- Ta5W4Pd in P4/mmm: HSE06 hybrid DFT (remark: doubtful: it includes the strain energy of another functional's geometry) formation enthalpy -0.1 eV/atom
- Zr3MgN in Pmmm: HSE06 hybrid DFT electronic DOS in a window of about ±0.4 eV centered on the Fermi energy 0.428 states/eV per atom
- InPt2Ba2 in C2/c, (010) surface, 9.3 Å film: HISS (remark: doubtful: it includes the strain energy of another functional's geometry) surface formation energy 0.8 J/m^2
- Zn2Sn4Cd2O7N in Cm, middle pair: HSE06+D3(BJ) calculated largest energy gap near the Fermi level 1.132 eV, calculated energy separation between the highest filled and lowest empty states 1.132 eV
- AlRuIr3Ta3 in I4/mmm: PET-OMat-S (machine-learned potential) bulk modulus B 246 GPa
- V6SiC3 in P21/m, neutral Vac_V (site 3 of 6), 40-atom cell, from the pure elements: OFR2 (remark: doubtful: it includes the strain energy of another functional's geometry) formation energy 2.2 eV
- IrFe2Zr3 in P4/mmm, (110) surface, 4.5 Å film: DFT-LDA (remark: doubtful: it includes the strain energy of another functional's geometry) surface formation energy 2.2 J/m^2
- FeTaGe in P63mc: r2SCAN meta-GGA formation enthalpy -0.2 eV/atom
- RbCl2F in Cm, (010) surface, 6.9 Å film: DFT-LDA (remark: doubtful: it includes the strain energy of another functional's geometry) surface formation energy 0.2 J/m^2
- Ni5As in C2/m, (110) surface, 12.2 Å film: DFT (PBEsol) calculated band gap Eg 0.0 eV
- ZrLaBa2O6 in C2/m, neutral V_O (4-fold site), 30-atom cell, from the pure elements: HSE06 hybrid DFT (remark: doubtful: it includes the strain energy of another functional's geometry) formation energy -2.1 eV
- Mo5Ti3 in C2/m: DFT (PBEsol) Debye temperature (elastic) 366.2 K
- TiS in I41md: r2SCAN meta-GGA formation enthalpy -1.7 eV/atom; vs lab value: TiS (NiAs type, P63/mmc): formation enthalpy = -271.96 kJ/mol (298 K)
- Y5Ge3C in P63/mcm, Zn substituting for Ge, 1 in 12: r2SCAN meta-GGA substitution energy 1.2 eV
- Ni5Ir4 in I4/mmm, (110) surface, 11.0 Å film: DFT (PBEsol) calculated band gap Eg 0.0 eV
- SnIn in Pmmn, (001) surface, 13.4 Å film: HSE06 hybrid DFT (remark: doubtful: it includes the strain energy of another functional's geometry) surface formation energy 0.3 J/m^2
- Ti5WCo4 in P4/mmm: SevenNet-l3i5 (machine-learned potential) elastic constant C44 15.13 GPa, Poisson's ratio from the Hill-averaged bulk and shear moduli 0.435, polycrystalline longitudinal sound velocity 4.962 km/s, S-wave velocity of the polycrystalline material 1.679 km/s, Debye temperature (elastic) 237.3 K
- Ni2PtIrZr4Ge8 in Cm: vdW-DF2 electronic DOS in a window of about ±0.4 eV centered on the Fermi energy 0.416 states/eV per atom
- BaBi2O6 in P-31m: DFT (PBEsol) calculated minimum vertical band gap 1.605 eV; vs lab value: band gap = 1.93 eV (PbSb2O6 type)
- Cu4P3Se4 in P-1, S_P (site 2 of 3), 1 in 12: DD-r2SCANH (remark: doubtful) calculated largest energy gap near the Fermi level 1.066 eV
- BaSeS in Cmcm, sheet, 2 layers: rVV10 cleavage energy Ecl 0.5 J/m^2
- WTa2N3 in P-6m2: r2SCAN+SOC (remark: doubtful: it includes the strain energy of another functional's geometry) formation enthalpy -0.9 eV/atom
- InPbClI2 in Cmcm, sheet, 2 layers: N12-SX EA 2.7 eV
- VCs2Cl4Br2 in I4/mmm: MACE-MPA-0 (machine-learned potential) elastic constant C44 4.73 GPa, Poisson's ratio from the Hill-averaged bulk and shear moduli 0.233, polycrystalline longitudinal sound velocity 2.044 km/s, S-wave velocity of the polycrystalline material 1.206 km/s, Debye temperature (elastic) 121.5 K